DFT results

compound	symmetry	case	functional	remark	theoretical band gap [eV]	expt.
Au4Ni	I4/mmm	on the lattice of Pd4Ni	HISS	-	0.00	-
TiPt8	I4/mmm, No. 139	uniaxial strain ∥ [001]: +1%	MS1	-	0.00	-
ordered Sb2AsTe0.5S1.5	Cm, No. 8	uniaxial strain ∥ [010]: +1.6%	HSE06+D3	-	0.60	-
ScRhSnAl4	P4/mmm	-0.5% biaxial strain in the (100) plane	PBEsol+DMFT	-	0.00	-
SrBi2O6	P-31m, No. 162	uniaxial strain ∥ [11-20]: +2%	evGW0@PBEsol	-	2.75	unstrained SrBi2O6 (P-31m): optical gap 1.93 eV (diffuse reflectance)
Mg6S2SeTe3	P3m1, No. 156	-	hybrid DFT (HSE06)	-	2.43	-
W2Mo2CrN5	P3m1, No. 156	external pressure of 5 GPa	DFT (r2SCAN)	-	0.00	-
CaSnC2O6	R-3	+3% biaxial strain in the (0001) plane, other dimensions held	GW (G₀W₀@HSE06)	-	6.04	-
RbScGaF7	Imma, No. 74	-	DFT-PBEsol	-	5.11	-
ZrSn2S4Se2	Cm, No. 8	uniaxial strain ∥ [010]: +1.6%	LAK	-	1.21	-
sodium titanium disulfide	P-3m1, No. 164	external pressure of 15 GPa	SCAN+rVV10	-	0.00	-
RhPdNi2Ge2	P4mm, No. 99	uniaxial strain ∥ [100]: -0.75%	DFT (LDA)	-	0.00	-
Ge4SiC	P3m1, No. 156	(0001)-plane biaxial strain: -1%	hybrid DFT (HSE06)	-	0.00	-
strontium molybdate(VI)	I4_1/amd, No. 141	-	AM05	-	4.08	-
ordered Cd0.2Hg0.6Zn0.2Te	R3m, No. 160	-	rSCAN	-	0.00	-
magnesium diiodide	-	sheet	WC	-	3.66	-
Sb4Se3	R-3m	+1.5% biaxial strain in the (0001) plane	HSE06+D3(BJ)	doubtful: the gap is so narrow that the bands may be crossed or inverted	0.10	-
zirconium tungstate	P-3m1, No. 164	-	r2SCAN0	-	6.10	ZrW2O8 (P213): band gap 4.0 eV (powder)
Ti4AuTl3	P4/mmm, No. 123	-	hybrid DFT (HSE06)	-	0.00	-
CdH12TeO9	R3, No. 146	external pressure of 3 GPa	DFT (r2SCAN)	-	4.79	-
CsAcSe2	P6_3/mmc, No. 194	-	r2SCAN+rVV10	-	2.79	-
C8H2Cl4O4	C2/m, No. 12	external pressure of 1.5 GPa	evGW0@r2SCAN	-	6.03	-
Hf6PtAl2	P-62m, No. 189	uniaxial strain ∥ [1-100]: -0.8%	DFT (LDA)	-	0.00	-
Nb2CoIrSi2	P-4m2, No. 115	-	PBE0	-	1.84	-